DFT-r2SCAN gives cubic As<sub>4</sub>GeS<sub>8</sub> in F-43m, no. 216 a harmonic average of the effective mass of holes over crystal directions of 0.662 m_e and a median photon energy hν for optical transitions of 3.774 eV.